Simulation summary

crystal	space group	case	functional	result
ordered In₀.₅Al₀.₅Sb	No. 156	same cell size and shape as GaAlSb₂	r2SCAN meta-GGA	lowest zone-center optical phonon frequency (negative if imaginary) 27.02 1/cm
Ga5AlN6	Cm	-3% biaxial strain in the (001) plane	DFT (PBE)	computed smallest valence-to-conduction band gap at the same k-point 2.184 eV